According to PET-OMAD-S (machine-learned potential), GaY$_{2}$Sc$_{2}$P$_{5}$ (R-3m) has an enthalpy of formation of -1.22 eV/atom.
At the r2SCAN+rVV10 level, Ta2MoSe2Te4 (P3m1) shows an enthalpy of formation of -0.43 eV/atom.
According to r2SCAN meta-GGA, Al$_{7}$Cu$_{2}$Nb$_{2}$Ta (Cm) has an enthalpy of formation of -0.26 eV/atom.
At the DFT (PBEsol) level, Co$_{2}$RhIr$_{5}$Zr$_{8}$ (Cm) shows an enthalpy of formation of -0.72 eV/atom.
At the PET-OMat-S (machine-learned potential) level, Al$_{2}$Cu$_{2}$IrMo (Fmm2) shows an enthalpy of formation of -0.12 eV/atom.
According to HSE06 hybrid DFT, Pt$_{2}$Pd$_{3}$RuSi$_{3}$ (Amm2) has an enthalpy of formation of -0.78 eV/atom.
According to DFT-LDA, W3Mo3Ni2 (P4mm) (remark: doubtful: it includes the strain energy of another functional's geometry) has an enthalpy of formation of 0.13 eV/atom.
At the DFT (PBEsol) level, Cd$_{2}$FeSeTe$_{2}$ (C2/m) shows an enthalpy of formation of -0.09 eV/atom.
At the DFT (PBEsol) level, Pt$_{3}$BaSi (P4/nmm) shows an enthalpy of formation of -0.75 eV/atom.
According to r2SCAN+rVV10, Pt$_{2}$CoTi$_{2}$Si$_{4}$ (P-3m1) has an enthalpy of formation of -0.66 eV/atom.
According to TM, Al$_{2}$Pt$_{3}$Cu$_{3}$Ni$_{2}$ (Pm) (remark: doubtful: it includes the strain energy of another functional's geometry) has an enthalpy of formation of -0.21 eV/atom.
At the DFT (PBEsol) level, Al$_{3}$Ir$_{2}$Fe (P4/mmm) shows an enthalpy of formation of -0.78 eV/atom.
At the HSE06 hybrid DFT level, Li3VS3Te (R3m) shows an enthalpy of formation of -1.10 eV/atom.
At the PET-OMat-S (machine-learned potential) level, TiCrSiC$_{3}$ (P3m1) shows an enthalpy of formation of 0.09 eV/atom.
According to WC, GaCd$_{2}$LiS$_{4}$ (I-42m) (remark: doubtful: it includes the strain energy of another functional's geometry) has an enthalpy of formation of -0.83 eV/atom.
According to r2SCAN meta-GGA, Sn$_{5}$PbSe$_{6}$ (C2/m) has an enthalpy of formation of -0.45 eV/atom.
According to r2SCAN meta-GGA, FeTeMoO$_{6}$ (P2$_{1}$2$_{1}$2) (remark: not the ground state; doubtful: it includes the strain energy of another functional's geometry) has an enthalpy of formation of -1.59 eV/atom.
At the r2SCAN meta-GGA level, Fe$_{4}$Mn (C2/m) (remark: doubtful: it includes the strain energy of another functional's geometry) shows an enthalpy of formation of 0.18 eV/atom.
At the HSE06 hybrid DFT level, Au$_{3}$PSe$_{4}$ (I-42m) shows an enthalpy of formation of 0.03 eV/atom.
At the DFT (PBEsol) level, MoZr$_{3}$Se$_{6}$ (R-3) shows an enthalpy of formation of -1.15 eV/atom.
At the PET-OMat-S (machine-learned potential) level, Ni$_{2}$Co$_{3}$ (P4/mmm) shows an enthalpy of formation of 0.01 eV/atom.
According to r2SCAN meta-GGA, HgPbSe$_{2}$ (C2/m) has an enthalpy of formation of -0.37 eV/atom.
At the r2SCAN meta-GGA level, AgCoTi$_{6}$ (I4/mmm) (remark: doubtful: it includes the strain energy of another functional's geometry) shows an enthalpy of formation of 0.01 eV/atom.
At the RPA@r2SCAN level, Co$_{2}$PdSi$_{4}$ (R-3m) shows an enthalpy of formation of -0.27 eV/atom.
According to rMS-RPBEl, Rh$_{3}$Zn$_{3}$Ti$_{2}$ (R-3m) (remark: doubtful: it includes the strain energy of another functional's geometry) has an enthalpy of formation of -0.44 eV/atom.
According to MACE-MPA-0 (machine-learned potential), TiTeSe (P-3m1) (remark: doubtful: it includes the strain energy of another functional's geometry) has an enthalpy of formation of -0.93 eV/atom.
According to DFT (PBEsol), barium metaphosphate (BaP$_{2}$O$_{6}$) (C2/c) has an enthalpy of formation of -2.55 eV/atom.
According to MACE-MPA-0 (machine-learned potential), Ti3V2 (R-3m) has an enthalpy of formation of 0.05 eV/atom.
At the HSE06 hybrid DFT level, Pt$_{5}$Mo$_{3}$ (Pbam) shows an enthalpy of formation of -0.23 eV/atom.
At the r2SCAN+D3(BJ) level, Sn$_{2}$ZrHf$_{2}$S$_{10}$ (P-3m1) shows an enthalpy of formation of -1.36 eV/atom.
According to HSE06 hybrid DFT, Zn$_{6}$Ba$_{5}$ (P-6m2) has an enthalpy of formation of -0.14 eV/atom.
At the BEEF-vdW level, PtMo$_{2}$VSe$_{8}$ (P2/m) (remark: doubtful: it includes the strain energy of another functional's geometry) shows an enthalpy of formation of -0.38 eV/atom.